First-principles data

Crystal	Symmetry	Case	Functional	Remark	Result
ScNbO4	Cmmm, no. 65	under uniaxial strain of -0.8% in the [100] direction	HLE16	-	hole conductivity effective mass (directional harmonic mean) 2.665 m₀
TiSn3S8	P3m1, no. 156	under uniaxial strain of -2% in the [1-100] direction	SevenNet-l3i5+D3(BJ) (machine-learned potential)	-	energy difference ΔE with respect to the unstrained lattice 3.007 meV/atom; σ_uniaxial (tensile > 0) -2.222 GPa
Mn3FeB3C	Pm, no. 6	(001)-plane biaxial strain: +2.4%	DFT (PBEsol)	-	unit-cell edge length a 4.091 Å; unit-cell parameter b 2.955 Å; c-axis lattice parameter 5.301 Å; ρ 6.870 g/cm3; average distance from each atom to its closest neighbor 1.939 Å; minimum first-shell distance around B 1.755 Å
RuNi5	Cmmm, no. 65	-	PET-OMat-S (machine-learned potential)	-	volume 11 Å^3/atom
SrTiV2O8	P-3m1, no. 164	(11-20)-plane biaxial strain: +1.2%	DFT (PBEsol)	doubtful	hole conductivity effective mass (directional harmonic mean) 2.072 m₀
Cs2Li2HfS4	C222, no. 21	-	HSE06 hybrid DFT	-	ρ 3.701 g/cm3; average distance from each atom to its closest neighbor 2.694 Å; unit-cell edge length a 6.157 Å; unit-cell parameter b 13.92 Å; c-axis lattice parameter 6.142 Å; avg. NN distance at the Li site (4 neighbors) 2.540 Å
LiO2Cl	Cmcm, no. 63	-	DFT-LDA	doubtful: it relaxed to a cell whose proportions differ from the given one's by over 8%	formation enthalpy -1.1 eV per atom
Mn2Co3Si	P-3m1, no. 164	-	rMS-RPBEl	-	magnetization M 1.5 μB per atom
CrRu2	C2/m, no. 12	-	PET-OMat-S (machine-learned potential)	-	formation enthalpy 0.1 eV per atom
Pd4Ag3Al	I4/mmm, no. 139	at the lattice parameters of Pd4Zn3Al	r2SCAN meta-GGA	-	density of states within about 0.2 eV of the Fermi energy 0.225 states/eV per atom
Cd3SbCl3	Pm-3m, no. 221	-	SCAN	-	density of states within about 0.2 eV of the Fermi energy 0.077 states/eV per atom
CsMnOSe	P4/nmm, no. 129	at the lattice parameters of TlMnOSe	HSE06 hybrid DFT	-	maximum site-projected spin moment 4.179 Bohr magnetons
Zn5HgTe6	P1, no. 1	-	HSE06 hybrid DFT	-	calculated E_g (direct) 0.967 eV; median of the energy distribution of optical transitions 3.909 eV
SrCaN4	C2, no. 5	-	DFT (PBEsol)	-	density of states within about 0.2 eV of the Fermi energy 0.427 states/eV per atom; arithmetic mean of the Voigt and Reuss shear moduli 34.32 GPa; isotropic Young's modulus in the Voigt–Reuss–Hill (VRH) scheme 88.50 GPa; ν_H 0.289; longitudinal wave speed c_L in a polycrystal 5.576 km/s; transverse wave speed c_T in a polycrystalline solid 3.035 km/s
BaSrMgLaTe4	P2/m	-	HISS	-	density of states within about 0.2 eV of the Fermi energy 0.327 states/eV per atom
Ga2SiSe	I-42d, no. 122	-	r2SCAN meta-GGA	-	electron effective mass m* 0.19 m₀
Pt3Cu2	R-3m, no. 166	at 5 GPa	HSE06 hybrid DFT	-	volume 14 Å^3/atom
C5H10N2Te2	C2/c	at 6 GPa	rVV10	-	electron effective mass m* 1.03 m₀
AgCuHgGeTe4	C2, no. 5	C2-type ordering	r2SCAN meta-GGA	-	density of states within about 0.4 eV of the Fermi energy 0.349 states/eV per atom
chalcopyrite CuBSe2	I-42d, no. 122	(001) biaxial strain, ε_∥ = -4.5%, ε_⊥ = 0	HSE06 hybrid DFT	-	calculated bandgap 2.5 eV
Pd3Ag2Sb	Cmmm, no. 65	-	DFT (PBEsol)	doubtful: it relaxed to a cell whose proportions differ from the given one's by over 8%	density of states within about 0.2 eV of the Fermi energy 0.414 states/eV per atom; arithmetic mean of the Voigt and Reuss shear moduli 38.75 GPa; isotropic Young's modulus in the Voigt–Reuss–Hill (VRH) scheme 106.9 GPa; ν_H 0.380; longitudinal wave speed c_L in a polycrystal 4.225 km/s; transverse wave speed c_T in a polycrystalline solid 1.861 km/s
Zr2TiCN2	P3m1, no. 156	-	PBEsol+DMFT	-	highest long-lived on-site d-electron moment in the paramagnetic (PM) phase 0.071 Bohr magnetons; maximum short-time (τ = 0) d-shell moment 1.442 Bohr magnetons; m*/m_band 1.049
BaMnNiAs2	I-4m2, no. 119	++− spin pattern	r2SCAN meta-GGA	-	magnetization M 0.2 μB per atom
Hg2Zn3Se5	R3m	-	HSE06 hybrid DFT	-	calculated E_g (direct) 0.698 eV